r2SCAN+rVV10 gives hydroxylated monoclinic ZrO2(001), with 7.5 bridging OH per nm², after adsorbing 0.9 HCl per nm² (1.07 nm² cell) (remark: from a provisional projection) an average ICOHP of the Cl-Zr bonds for added Cl coordinated to 1 Zr of -3.16 eV and a mean Cl-Zr bond order (ICOBI) for added Cl bonded to 1 Zr of 0.52.